DFT results

We ran DFT (r2SCAN) on Ti₃Ni₄P₄ (Pm) and found that its density is 5.80 g/cm³, its energy above competing phases is -12 meV/atom, its cohesive energy is 5.22 eV/atom and its states at Fermi level is 0.23 per eV per atom.

We ran r²SCAN+rVV10 on InAlNbTe₅ (P1̄) and found that its net magnetic moment is 0.00 μB per atom.

We ran DFT (r2SCAN) on SnMoO4 (C2/c) and found that its computed band gap is 2.19 eV.

When BaMgSn2Se6 (P21/c) is calculated with DFT (r2SCAN), the volume is 31.6 Å³ per atom.

We ran DFT (r2SCAN) on orthorhombic Pd₂Sn and found that its volume is 16.8 Å³ per atom.

We ran hybrid DFT (HSE06) on Ti₂ON₂ (P1) and found that its Young's modulus in HSE06 is 307 GPa, its shear modulus in HSE06 is 120 GPa, its bulk modulus in HSE06 is 238 GPa and its acoustic impedance is 42.2 MRayl.

When tetragonal stannous oxide is calculated with hybrid DFT (HSE06), the computed band gap is 0.27 eV. In the lab, it shows a band gap of 0.7 eV (indirect, approximate).

We ran r²SCAN+rVV10 on Cu₄CrSe₅ (P4/mmm) and found that its density is 6.49 g/cm³, its energy above competing phases is 249 meV/atom, its cohesive energy is 3.50 eV/atom and its states at Fermi level is 0.36 per eV per atom.

When CaTiSe2 (P2/c) is calculated with DFT (r2SCAN), the formation energy is -1.71 eV per atom.

When HoMnPS (P2₁/c) is calculated with r²SCAN+rVV10, the formation energy is -1.46 eV per atom.

When BaAl₈V₄O₁₇ (P6₃/mmc) is calculated with r²SCAN+U, the density is 4.29 g/cm³ and the energy above competing phases is 73 meV/atom.

We ran DFT (r2SCAN) on NiTiB6N6F6 (P312) and found that its volume is 10.6 Å³ per atom.

When CaZrSe₃ (calcium zirconium selenide) (C2/m) is calculated with DFT (r2SCAN), the volume is 28.2 Å³ per atom.

We ran DFT (r2SCAN) on CaGe₂Bi₂ (P1̄) and found that its density is 6.84 g/cm³, its energy above competing phases is 219 meV/atom, its cohesive energy is 3.04 eV/atom and its states at Fermi level is 0.39 per eV per atom.

When CoRh3O6 (R3m) is calculated with DFT (r2SCAN), the volume is 10.9 Å³ per atom.

When YMoSbO₇ (P1̄) is calculated with r²SCAN+rVV10, the formation energy is -2.39 eV per atom.

When ErZrSbO₅ (C222₁) (treated as non-magnetic) is calculated with r²SCAN+rVV10, the formation energy is -3.13 eV per atom.

We ran the RPA on a reaction (on r²SCAN's orbitals, with some energies from r²SCAN) on BeMnF₆ (Cc) (reaction: cathode_Li) (remark: from its rivals and with the correction of another form of a product) and found that its mean voltage with Li down to 1.5 V by the RPA is 3.51 V.

When CaW₂O₇ (P2₁/c) (treated as non-magnetic) is calculated with DFT (r2SCAN), the formation energy is -2.57 eV per atom.

We ran r²SCAN+rVV10 on ZrSnSiO₆ (Imma) and found that its density is 5.51 g/cm³, its energy above competing phases is 50 meV/atom and its cohesive energy is 6.41 eV/atom.

We ran DFT (r2SCAN) on the (100) Fe₂TaAl surface (Cm) and found that its surface energy is 2.54 J/m².

We ran DFT (r2SCAN) on In3O4 (C2/c) and found that its formation energy is -1.71 eV per atom.

We ran r²SCAN+rVV10 on ZnGa₂Te₄ (zinc gallium telluride) (I4̄2m) and found that its shear modulus is 23 GPa and its Young's modulus is 58 GPa.

We ran DFT (r2SCAN) on Be₂AlO₂N (P3̄m1) and found that its net magnetic moment is 0.00 μB per atom.

We ran DFT (r2SCAN) on AlWO₄ (P1̄) and found that its density is 7.75 g/cm³, its energy above competing phases is 51 meV/atom and its cohesive energy is 6.47 eV/atom. Experimentally, AlWO4 (C2/m) has a density of 7.69 g/cm³ (single crystal).

When Tb₂FeNiSi₂ (Pmn2₁) is calculated with DFT (r2SCAN), the formation energy is -0.68 eV per atom.

When the (31-2) surface of Y4N2SeS2 (C2/m) is calculated with DFT (r2SCAN), the ionization potential is 4.44 eV.

When MnRu₂O₆ (P4₂/mnm) is calculated with DFT (r2SCAN), the shear modulus is 116 GPa and the Young's modulus is 302 GPa.

When ZrNbO₄ (P4̄2₁m) is calculated with r²SCAN+DMFT at 600 K, the magnetic ions' share of the states at the poorer edge of the gap by DMFT, taken as 0 if there is no gap or a wide band sets it is 0.00 %.

We ran hybrid DFT (HSE06) on BaAcGe₃ (I4̄2d) and found that its computed band gap is 0.00 eV.

We ran DFT (r2SCAN) on AlVO4-type aluminium phosphate and found that its formation energy is -2.82 eV per atom. As measured, AlPO4 (phase not stated) has a formation enthalpy of -1733.8 kJ/mol (single crystal, 298 K).

We ran DFT (r2SCAN) on the (213̄0) LaCoNiIr₃ surface (P6̄m2) and found that its surface energy is 2.19 J/m².